Calculations on BaGa2Au3 in P-3m1, no. 164 with r²SCAN (remark: doubtful: the cell and its end members may not have kept one structure) yield an energy of mixing from BaGa5 and BaAu5 in the P6/mmm structure of -167.9 meV/atom.

Calculations on Ti_{Ta} (site 2 of 4) in Ta2VN3 in P3, no. 143 (x_Ti = 25%) with GGA-PBE yield a lattice constant a of 5.112 Å, a lattice constant c of 5.665 Å, a mean distance from the doped site to its 6 nearest neighbours of 2.148 Å and a change in volume per atom of -1.946 %.